## ordered K1.5Na0.5N2Cl [Cm]
optB88-vdW results
formation energy: -1.03 eV/atom

## ordered ZrS0.5Te1.5 [Cm]
rVV10 results
remark: doubtful: it relaxed to a cell whose proportions differ from the given one's by over 8%
density of states within about 0.4 eV of the Fermi level: 0.264 states/eV per atom

## ordered Sn0.25Si0.75 [P3m1], -0.75% biaxial strain in the (0001) plane
B1WC results
computed smallest direct gap: 0.943 eV

## In4BiSb2Se [I-42m], +2% biaxial strain in the (100) plane
rev-vdW-DF2 results
density of states within about 0.2 eV of the Fermi level: 0.268 states/eV per atom

## BaGaAlSe4 [P4/nbm]
hybrid DFT (HSE06) results
density: 4.440 g/cm³
mean distance to the nearest neighbour: 2.548 Å
lattice constant a: 8.119 Å
lattice constant c: 6.240 Å
mean distance from Ba to its 8 nearest neighbours: 3.416 Å

## AlAgF6 [R-3]
r²SCAN+D3(BJ)-ATM results
remark: doubtful: a missing or small moment may come from starting with too little spin, or none
density of states within about 0.2 eV of the Fermi level: 1.315 states/eV per atom

## LuLaLi2Te4 [P2/m]
DFT (r2SCAN) results
hole mass (harmonic mean over directions): 0.579 m_e

## 1T-VSe2, +2% uniaxial strain along [0001]
r²SCAN+rVV10 results
computed band gap: 0.00 eV